According to r²SCAN, V at the (10-12)[1-210] symmetric tilt grain boundary in hcp Ru (one solute atom per 0.69 nm²) (remark: not checked against measurements) has an energy change on moving the solute from a substitutional site in bulk Ru to the free-surface site where cleavage leaves it of -0.09 eV.